Computed values

- amorphous oxide with a metal composition of In:Ga:Zn = 2:1:2, Zn atom (bonded to 4 O; 3.37 Å from the defect) at interstitial H (charge +1; as a hydroxyl; nearest metals Zn at 2.5 Å, Zn at 2.5 Å, Zn at 2.5 Å, In at 2.6 Å and In at 2.7 Å): r2SCAN meta-GGA (remark: such values missed their lab check; a learned potential made the glass; the structure isn't a minimum in HSE06; the sign means little, as η is near 1) C_Q(⁶⁷Zn) 17.6 MHz, electric-field-gradient (EFG) asymmetry η 0.98